{"compound": "Sc₂Cl₃", "space_group": "C2/m", "system": "non-spin-polarized", "method": "HSEsol", "calculated electronic band gap [eV]": 1.13}
{"compound": "IrCaBaH₅", "space_group": "P4mm", "method": "DFT-HSE06", "calculated electronic band gap [eV]": 0.95}
{"compound": "AgPtLa", "space_group": "Pnma", "method": "DFT-r2SCAN", "calculated electronic band gap [eV]": 0.00}
{"compound": "CsTl2GaF6", "space_group": "P21/m", "method": "DFT-HSE06", "calculated electronic band gap [eV]": 5.51}
{"compound": "Tl3Ag5Se4", "space_group": "Pm", "method": "DFT-PBE", "calculated electronic band gap [eV]": 0.35}
{"compound": "EuHF", "space_group": "Pnma", "method": "DFT-r2SCAN", "calculated electronic band gap [eV]": 0.79}
{"compound": "Si₅P₄H₁₀", "space_group": "P1", "system": "start: r²SCAN", "method": "GW (G0W0 from r2SCAN)", "calculated electronic band gap [eV]": 5.09}
{"compound": "NaAgS", "space_group": "P4/nmm", "method": "DFT-r2SCAN", "calculated electronic band gap [eV]": 0.95}
{"compound": "RbOH·3H₂O", "space_group": "Amm2", "method": "r2SCAN+rVV10", "calculated electronic band gap [eV]": 4.55}
{"compound": "HgPSe₃", "space_group": "P-31m", "method": "r2SCAN+rVV10", "calculated electronic band gap [eV]": 0.42}
{"compound": "Li2ZnGeS4", "space_group": "I-4", "method": "DFT-HSE06", "calculated electronic band gap [eV]": 3.90, "measured": "Li2ZnGeS4 (β, monoclinic, Pc): band gap 3.49 eV"}
{"compound": "Y₂ICl₅", "space_group": "Amm2", "method": "DFT-HSE06", "calculated electronic band gap [eV]": 3.59}